First-principles data

## native cobalt oxide, modelled as wurtzite CoO(0001) with 5.7 bridging OH/nm², reaction MoF6 → MoF5* + F*, A = 1.40 nm² per cell
HSE06-D3(BJ)//r²SCAN+rVV10 results
remark: r2SCAN+rVV10 missed its lab check on barriers; a higher saddle may lie on the way; a lower path may exist; includes a rearrangement of the surface; other bonds change too; the saddle may be that of another motion
activation barrier (from the adsorbed state): 0.39 eV

## beta-Ga2O3 (space group C2/m), W on Ga's site, on the Ga site with 6 O neighbours at a mean 2.00 Å, net spin 1 μB at charge +2 and 2 μB at charge +1
r2SCAN meta-GGA results
remark: such energies were too low in their lab check
vertical photoionization energy (electron release from charge +1): 1.70 eV

## gaseous BaBr, name: barium monobromide
binary-encounter-Bethe (BEB) theory on Hartree-Fock orbitals with an ωB97M-V threshold results
remark: not checked against measurements; too low, as an outer core shell is left out
total electron-impact ionization cross section at 8 eV: 3.18 Å²
total electron-impact ionization cross section at 10 eV: 4.31 Å²
total electron-impact ionization cross section at 12 eV: 5.94 Å²
total electron-impact ionization cross section at 15 eV: 7.90 Å²
total electron-impact ionization cross section at 20 eV: 9.81 Å²
total electron-impact ionization cross section at 30 eV: 11.2 Å²

## the reaction CCHCHCC(C)O* → CCHCHC* + CCO* on Ir(111)
harmonic transition-state theory on rev-vdW-DF2 results
remark: this method missed its lab check on barriers
log10 of the forward rate constant in s⁻¹ (200 °C): 7.1
log10 of the forward rate constant in s⁻¹ (300 °C): 8.2
log10 of the forward rate constant in s⁻¹ (400 °C): 8.9
log10 of the backward rate constant in s⁻¹ (300 °C, per site at unit coverages): 2.7

## amorphous SiO2 with F (rearranged, 2.8 HF adsorbed per nm²), reaction HF(g) → HF(surface, split or whole), surface area of 1.45 nm² per cell
RPBE//r²SCAN+rVV10 results
remark: not checked against measurements; a rebuilt layer, which a real surface needn't reach; one patch of a glass that a learned potential made
mean reaction energy (from zero up to this coverage): -0.51 eV
mean reaction energy (from 1.4 per nm² up to this coverage): -0.28 eV

## [Cu(NH3)6]2+ in water, octahedral, spin multiplicity 2
B3LYP-D4/C-PCM with 12 explicit outer waters results
mean bond length from Cu to ammonia: 2.218 Å
number of hydrogen bonds donated to the outer waters: 4
number of hydrogen bonds accepted from the outer waters: 0.00

## InGaZnO4 quenched into the amorphous state at 3 K ps⁻¹, O atom (of a hydroxyl; neighbours Zn at 1.99 Å (which has 4 O), Zn at 2.07 Å (4 O), Zn at 2.08 Å (5 O); H at 0.988 Å; 0.99 Å from the defect) at interstitial H (charge -1; as a hydroxyl; nearest metals Zn at 2.3 Å, Zn at 2.6 Å, Zn at 2.6 Å, In at 2.7 Å and Zn at 2.9 Å)
r²SCAN ΔSCF results
remark: a learned potential made the glass; metals trap two of the electrons, and in HSE06 such forms are almost never as stable as charge +1; includes a lasting rearrangement of the glass; without the cell's charged background, about 0.2 eV higher per unit of positive charge
core-level O 1s binding-energy shift (relative to its element's mean in the defect-free film): 1.73 eV

## the gas-phase dissociative electron attachment e⁻ + SnMe2Br → SnMeBr⁻ + CH3
PBE0-D3(BJ)//ωB97X-D3(BJ) results
remark: not checked against measurements
thermochemical threshold energy at 0 K: 0.11 eV

## 4H-SiC (space group P63mc), Ge on Si's site next to a vacancy of C, 4H polytype, charge +1, spin 1/2, on the hexagonal site of Si and the quasi-cubic site of C, about Cs symmetry, nucleus: Si with 3 C at 1.85 to 1.90 Å, with the most spin, mean of 2 alike
DD-PBE0 on HSE06 geometries results
remark: the isotropic part lacks core polarization
isotropic ²⁹Si hyperfine coupling a: -124 MHz
axial ²⁹Si hyperfine coupling b (A∥ = a + 2b): -17.3 MHz

## gaseous [InMeCl2]2
PBE0-D3(BJ) results
dipole moment: 1.49 D
HOMO energy: -8.46 eV
calculated HOMO-LUMO gap: 6.83 eV
zero-point energy: 201.9 kJ/mol
standard entropy at 298 K: 541 J/(mol K)
harmonic wavenumber of the strongest infrared band: 236 cm-1

## elementary step Zn(C2H5)2F* + * → Zn(C2H5)F* + C2H5* on W(110)
rev-vdW-DF2 results
Zn-C distance in the transition state (breaking bond): 2.43 Å
magnitude of the transition state's imaginary frequency (rigid slab): 212 cm-1
net Bader charge on the adsorbate in the transition state: -0.83 e
zero-point correction to the forward barrier: -0.02 eV

## SiClF2_ads → SiClF_ads + F_ads on silicon-terminated NiSi2(111)
RPBE//rev-vdW-DF2 results
activation barrier from the adsorbed reactant: 1.17 eV

## two-atom system of uncharged Mg and Rh in free space, lowest state found, impact parameter b = 0, vs. E_cm
scalar-relativistic r²SCAN results
remark: not checked against measurements
distance of closest approach (at 1 eV): 1.801 Å
distance of closest approach (at 3 eV): 1.684 Å
distance of closest approach (at 10 eV): 1.474 Å
distance of closest approach (at 30 eV): 1.236 Å
distance of closest approach (at 100 eV): 0.976 Å
distance of closest approach (at 300 eV): 0.735 Å

## Al(CH3)3Cl* + Rh(CO)2* → Al(CH3)2Cl* + Rh(CH3)(CO)2* on Rh(111)
harmonic transition-state theory on r²SCAN+rVV10//rev-vdW-DF2 results
remark: the same calculation in rev-vdW-DF2 missed its lab check on barriers; the barrier may be too low, as DFT didn't follow the whole path; only an estimate, as no saddle converged; the slab's lower magnetic state isn't used
log10 of the backward rate constant in s⁻¹ (300 °C, per site at unit coverages): -0.9

## one Mn atom on substrate-free monolayer 1H-WS2 with one vacant W site
HSE06+rVV10 on r²SCAN+rVV10 geometries results
remark: the same calculation in r2SCAN+rVV10 missed its lab check
binding energy (at its deepest site, against the free atom, positive if bound): 7.44 eV
energy relative to an adatom on the pristine sheet (at its deepest site): -7.11 eV

## solid Mo(C11H11)(allyl)(CO)2 (C11H11 has SMILES Cc1ccc(C)[c-]2cccc12), 4 formula units per primitive cell of the P21/c molecular crystal
PBE0-D4//rev-vdW-DF2 results
remark: the same calculation in rev-vdW-DF2 missed its lab check on differences between like compounds
static sublimation energy (no vibrations): 104.7 kJ/mol
sublimation enthalpy at 298 K (estimated as the static energy minus 2RT): 99.8 kJ/mol
D4 dispersion part of the static sublimation energy: 108.9 kJ/mol